Simulation summary

crystal & symmetry & case & theory & remark & result \\
\hline
rhombohedral KIrS2 & R3m, no. 160 & - & DFT (PBEsol) & - & direction-averaged hole mass mh (harmonic mean) 0.957 m₀; isotropic shear modulus μ (Hill approximation) 40.05 GPa; Hill Young's modulus EH 102.3 GPa; elastic tensor component C11 169.3 GPa; elastic tensor component C12 60.91 GPa \\
β-strontium carbodiimide(10-10) slab & - & 6.8 Å thick layer & TASK & - & ionisation energy 5.04 eV \\
La2BiO2 & I4/mmm & Be substituting for Bi, 1 in 5 & HSE06 hybrid DFT & - & substitution energy 3.09 eV \\
monoclinic PbCdOCl2(010) slab & P21/c, no. 14 & 6.0 Å thick layer & r²SCAN+rVV10 & - & surface energy 0.33 J/m^2 \\
hexagonal InSnSb(11-20) slab & P63mc, no. 186 & 8.5 Å thick layer & PET-MAD-S 1.6 (machine-learned potential) & - & surface energy 0.41 J/m^2 \\
tetragonal Li2MgTiO4 & I-4m2, no. 119 & neutral missing O atom (6-fold site), supercell of 40 atoms & DFT-LDA & doubtful: the moment doesn't fit the electron count, so bands are partly filled on this k-mesh & total spin magnetic moment of the cell 1.109 μB; largest on-site spin moment 0.215 μB \\
rhombohedral Cu2Cr3SbS8 & R-3m, no. 166 & Zn incorporated on the Cu sublattice, 1 in every 4 substituted & r2SCAN meta-GGA & - & substitution energy -1.02 eV \\
tetragonal Ca3Cu2O4Br2 & I4/mmm, no. 139 & - & DFT-LDA & - & DOS within ~0.4 eV of EF 0.148 states/eV per atom \\